Simulation summary

r2SCAN gives Ti4MoN5 (I4/mmm) a density of 6.151 g/cm³, a mean distance to the nearest neighbour of 2.115 Å, a lattice constant a of 3.009 Å, a lattice constant c of 21.32 Å and a mean distance from the Mo site to its 6 nearest neighbours of 2.145 Å. r2SCAN predicts that orthorhombic MnO8Sn2Ta (Immm, orthorhombic) has a density of 7.119 g/cm³, a mean distance to the nearest neighbour of 1.984 Å, a lattice constant a of 6.603 Å, a lattice constant b of 6.866 Å and a lattice constant c of 12.37 Å.